Computed values

Compound & Space group & System & Functional & Remark & Mean electron effective mass [m_e] \\
\hline
monoclinic C4H10Cl2N10Zn & C2/c, No. 15 & P = 4 GPa & HSE06 & doubtful & 8.03 \\
MgO & Pm-3m & at 8 GPa & LMBJ & - & 0.39 \\